First-principles data

single gas-phase pair of neutral Rb and Ba atoms, lowest electronic state obtained, classical binary collision, repulsive part of the potential only, energy in the centre-of-mass frame by scalar-relativistic CCSD(T) (remark: not checked against measurements) → transport cross-section σtr at E = 100 eV 6.20 Å², transport cross-section σtr at E = 300 eV 3.66 Å², transport cross-section σtr at E = 1000 eV 1.90 Å²
single gas-phase pair of neutral F and Pt atoms, lowest electronic state obtained, classical binary collision, repulsive part of the potential only, energy in the centre-of-mass frame by scalar-relativistic PBE0 (remark: not checked against measurements) → transport cross-section σtr at E = 100 eV 3.10 Å², transport cross-section σtr at E = 300 eV 1.92 Å², transport cross-section σtr at E = 1000 eV 1.02 Å², transport cross-section σtr at E = 3000 eV 0.503 Å²
an isolated pair of neutral Na and Ta atoms, lowest electronic state found, classical scattering by the repulsive part of the potential, by centre-of-mass energy by scalar-relativistic ωB97M-V (remark: not checked against measurements) → transport cross-section σtr at E = 100 eV 3.61 Å², transport cross-section σtr at E = 300 eV 2.08 Å², transport cross-section σtr at E = 1000 eV 1.08 Å², transport cross-section σtr at E = 3000 eV 0.541 Å²
single gas-phase pair of neutral Mg and Ag atoms, lowest electronic state obtained, classical binary collision, repulsive part of the potential only, energy in the centre-of-mass frame by scalar-relativistic r2SCAN (remark: not checked against measurements) → transport cross-section σtr at E = 100 eV 3.63 Å², transport cross-section σtr at E = 300 eV 2.17 Å², transport cross-section σtr at E = 1000 eV 1.07 Å², transport cross-section σtr at E = 3000 eV 0.510 Å²
an isolated pair of neutral Ne and Br atoms, lowest electronic state found, classical scattering by the repulsive part of the potential, by centre-of-mass energy by scalar-relativistic CCSD(T) (remark: not checked against measurements) → transport cross-section σtr at E = 100 eV 2.85 Å², transport cross-section σtr at E = 300 eV 1.70 Å², transport cross-section σtr at E = 1000 eV 0.829 Å², transport cross-section σtr at E = 3000 eV 0.374 Å²
single gas-phase pair of neutral Br and Cs atoms, lowest electronic state obtained, classical binary collision, repulsive part of the potential only, energy in the centre-of-mass frame by scalar-relativistic CCSD(T) (remark: not checked against measurements) → transport cross-section σtr at E = 100 eV 5.75 Å², transport cross-section σtr at E = 300 eV 3.45 Å²
single gas-phase pair of neutral H and S atoms, lowest electronic state obtained, classical binary collision, repulsive part of the potential only, energy in the centre-of-mass frame by scalar-relativistic PBE0 (remark: not checked against measurements) → transport cross-section σtr at E = 100 eV 0.737 Å², transport cross-section σtr at E = 300 eV 0.285 Å², transport cross-section σtr at E = 1000 eV 0.0786 Å², transport cross-section σtr at E = 3000 eV 0.0201 Å²
single gas-phase pair of neutral Mn and Cd atoms, lowest electronic state obtained, classical binary collision, repulsive part of the potential only, energy in the centre-of-mass frame by scalar-relativistic r2SCAN (remark: not checked against measurements) → transport cross-section σtr at E = 100 eV 4.34 Å², transport cross-section σtr at E = 300 eV 2.61 Å², transport cross-section σtr at E = 1000 eV 1.41 Å², transport cross-section σtr at E = 3000 eV 0.753 Å²
single gas-phase pair of neutral V and Ag atoms, lowest electronic state obtained, classical binary collision, repulsive part of the potential only, energy in the centre-of-mass frame by scalar-relativistic CCSD(T) (remark: not checked against measurements; less sure, as one determinant describes the pair poorly) → transport cross-section σtr at E = 100 eV 4.03 Å², transport cross-section σtr at E = 300 eV 2.50 Å², transport cross-section σtr at E = 1000 eV 1.38 Å², transport cross-section σtr at E = 3000 eV 0.722 Å²
single gas-phase pair of neutral He and Pb atoms, lowest electronic state obtained, classical binary collision, repulsive part of the potential only, energy in the centre-of-mass frame by scalar-relativistic LDA (remark: not checked against measurements) → transport cross-section σtr at E = 100 eV 1.95 Å², transport cross-section σtr at E = 300 eV 1.00 Å², transport cross-section σtr at E = 1000 eV 0.428 Å², transport cross-section σtr at E = 3000 eV 0.170 Å²
single gas-phase pair of neutral H and Sb atoms, lowest electronic state obtained, classical binary collision, repulsive part of the potential only, energy in the centre-of-mass frame by scalar-relativistic MP2 (remark: not checked against measurements) → transport cross-section σtr at E = 100 eV 1.18 Å², transport cross-section σtr at E = 300 eV 0.550 Å², transport cross-section σtr at E = 1000 eV 0.204 Å², transport cross-section σtr at E = 3000 eV 0.0654 Å²
single gas-phase pair of neutral Ca and Nb atoms, lowest electronic state obtained, classical binary collision, repulsive part of the potential only, energy in the centre-of-mass frame by scalar-relativistic MP2 (remark: not checked against measurements; less sure, as one determinant describes the pair poorly) → transport cross-section σtr at E = 100 eV 4.05 Å², transport cross-section σtr at E = 300 eV 2.47 Å², transport cross-section σtr at E = 1000 eV 1.30 Å²
single gas-phase pair of neutral I and Pt atoms, lowest electronic state obtained, classical binary collision, repulsive part of the potential only, energy in the centre-of-mass frame by scalar-relativistic MP2 (remark: not checked against measurements) → transport cross-section σtr at E = 100 eV 5.73 Å², transport cross-section σtr at E = 300 eV 3.86 Å², transport cross-section σtr at E = 1000 eV 2.25 Å²
single gas-phase pair of neutral C and Zr atoms, lowest electronic state obtained, classical binary collision, repulsive part of the potential only, energy in the centre-of-mass frame by scalar-relativistic CCSD(T) (remark: not checked against measurements; less sure, as one determinant describes the pair poorly) → transport cross-section σtr at E = 100 eV 2.47 Å², transport cross-section σtr at E = 300 eV 1.45 Å², transport cross-section σtr at E = 1000 eV 0.669 Å², transport cross-section σtr at E = 3000 eV 0.290 Å²
single gas-phase pair of neutral Na and Sr atoms, lowest electronic state obtained, classical binary collision, repulsive part of the potential only, energy in the centre-of-mass frame by scalar-relativistic r2SCAN (remark: not checked against measurements) → transport cross-section σtr at E = 100 eV 3.48 Å², transport cross-section σtr at E = 300 eV 1.90 Å², transport cross-section σtr at E = 1000 eV 0.935 Å², transport cross-section σtr at E = 3000 eV 0.423 Å²
single gas-phase pair of neutral Cr and Ru atoms, lowest electronic state obtained, classical binary collision, repulsive part of the potential only, energy in the centre-of-mass frame by scalar-relativistic MP2 (remark: not checked against measurements; less sure, as one determinant describes the pair poorly; far from CCSD(T), as second order isn't enough) → transport cross-section σtr at E = 100 eV 3.53 Å², transport cross-section σtr at E = 300 eV 2.34 Å², transport cross-section σtr at E = 1000 eV 1.35 Å², transport cross-section σtr at E = 3000 eV 0.709 Å²
single gas-phase pair of neutral Ne and Ge atoms, lowest electronic state obtained, classical binary collision, repulsive part of the potential only, energy in the centre-of-mass frame by scalar-relativistic CCSD(T) (remark: not checked against measurements) → transport cross-section σtr at E = 100 eV 2.71 Å²
single gas-phase pair of neutral Fe and Au atoms, lowest electronic state obtained, classical binary collision, repulsive part of the potential only, energy in the centre-of-mass frame by scalar-relativistic LDA (remark: not checked against measurements) → transport cross-section σtr at E = 100 eV 4.30 Å², transport cross-section σtr at E = 300 eV 2.77 Å², transport cross-section σtr at E = 1000 eV 1.59 Å², transport cross-section σtr at E = 3000 eV 0.891 Å²
single gas-phase pair of neutral F and Hg atoms, lowest electronic state obtained, classical binary collision, repulsive part of the potential only, energy in the centre-of-mass frame by scalar-relativistic r2SCAN (remark: not checked against measurements) → transport cross-section σtr at E = 100 eV 3.37 Å², transport cross-section σtr at E = 300 eV 2.05 Å², transport cross-section σtr at E = 1000 eV 1.06 Å², transport cross-section σtr at E = 3000 eV 0.519 Å²
single gas-phase pair of neutral Li and Ag atoms, lowest electronic state obtained, classical binary collision, repulsive part of the potential only, energy in the centre-of-mass frame by scalar-relativistic MP2 (remark: not checked against measurements) → transport cross-section σtr at E = 100 eV 2.02 Å², transport cross-section σtr at E = 300 eV 1.05 Å², transport cross-section σtr at E = 1000 eV 0.455 Å², transport cross-section σtr at E = 3000 eV 0.182 Å²
single gas-phase pair of neutral Mg and Cl atoms, lowest electronic state obtained, classical binary collision, repulsive part of the potential only, energy in the centre-of-mass frame by scalar-relativistic ωB97M-V (remark: not checked against measurements) → transport cross-section σtr at E = 100 eV 2.87 Å², transport cross-section σtr at E = 300 eV 1.49 Å², transport cross-section σtr at E = 1000 eV 0.686 Å², transport cross-section σtr at E = 3000 eV 0.275 Å²
single gas-phase pair of neutral Te and Pb atoms, lowest electronic state obtained, classical binary collision, repulsive part of the potential only, energy in the centre-of-mass frame by scalar-relativistic LDA (remark: not checked against measurements) → transport cross-section σtr at E = 100 eV 5.99 Å², transport cross-section σtr at E = 300 eV 3.98 Å², transport cross-section σtr at E = 1000 eV 2.34 Å², transport cross-section σtr at E = 3000 eV 1.30 Å²
single gas-phase pair of neutral S and Kr atoms, lowest electronic state obtained, classical binary collision, repulsive part of the potential only, energy in the centre-of-mass frame by scalar-relativistic ωB97M-V (remark: not checked against measurements) → transport cross-section σtr at E = 100 eV 3.97 Å², transport cross-section σtr at E = 300 eV 2.32 Å², transport cross-section σtr at E = 1000 eV 1.11 Å², transport cross-section σtr at E = 3000 eV 0.524 Å²
an isolated pair of neutral Sc atoms, lowest electronic state found, classical scattering by the repulsive part of the potential, by centre-of-mass energy by scalar-relativistic CCSD(T) (remark: not checked against measurements) → transport cross-section σtr at E = 100 eV 3.38 Å², transport cross-section σtr at E = 300 eV 1.94 Å², transport cross-section σtr at E = 1000 eV 0.967 Å², transport cross-section σtr at E = 3000 eV 0.445 Å²